Calculated properties

Hf1 N2 Ti1 (R-3m, no. 166) by r²SCAN -> formation energy -1.9 eV/atom
Mg5 N8 Ta3 (R-3m, no. 166) by r²SCAN -> formation energy -1.3 eV/atom
Al2 As4 Sr3 (C2/c, no. 15) by r2SCAN+rVV10 -> formation energy -1.2 eV/atom
Mo1 O6 Rh2 (P4$_2$/mnm, no. 136) by r²SCAN -> formation energy -1.4 eV/atom
Co1 Mo1 P2 (P6$_3$/mmc, no. 194) by r²SCAN -> formation energy -0.6 eV/atom
N4 Sc1 Ti3 (Cmmm, no. 65) by r²SCAN -> formation energy -2.0 eV/atom
Ba2 Nb5 O9 (P4/mmm, no. 123) by r²SCAN -> formation energy -2.8 eV/atom
As3 In4 Sb1 (P-43m, no. 215) by r2SCAN+rVV10 -> formation energy -0.3 eV/atom
Al9 Co4 Er11 (Cmmm, no. 65) by r²SCAN -> formation energy -0.4 eV/atom
SrPt2Bi2 (P21/m) by r2SCAN+rVV10 -> formation energy -0.6 eV/atom
Sc1 Se3 (Cmcm, no. 63) by r²SCAN -> formation energy -1.1 eV/atom
Ge1 Ni1 O6 Te1 (P312, no. 149) by r2SCAN+U -> formation energy -1.4 eV/atom
KY3F10 (Fm-3m) by r²SCAN -> formation energy -4.3 eV/atom
Cs2 Ge1 O2 Se1 (P-1, no. 2) by r2SCAN+rVV10 -> formation energy -1.7 eV/atom
SrSc2Te4 (Pnma) by r²SCAN -> formation energy -1.6 eV/atom
Ca2 Hg1 (Pnma, no. 62) by r²SCAN -> formation energy -0.4 eV/atom; vs observed: formation enthalpy -120 kJ/mol, or -0.415 eV/atom (298 K, Knudsen effusion mass spectrometry)
Ge7 Sn1 (P-43m, no. 215) by r²SCAN -> formation energy 0.0 eV/atom
Pu3 Se8 Y5 (R-3m, no. 166) by r²SCAN -> formation energy -2.0 eV/atom
double perovskite Sr$_2$YSbO$_6$ by r²SCAN -> formation energy -2.9 eV/atom
La3MgN (Pm-3m) by r²SCAN -> formation energy -0.7 eV/atom
Ca1 F4 Pb1 (P4/mmm, no. 123) by r²SCAN -> formation energy -3.4 eV/atom
ZrCu2Zn (Fm-3m) by r²SCAN -> formation energy -0.2 eV/atom
Cu1 Ge3 La3 (Imm2, no. 44) by r²SCAN -> formation energy -0.8 eV/atom
C5 Ta2 Ti4 (C2/m, no. 12) by r²SCAN -> formation energy -1.0 eV/atom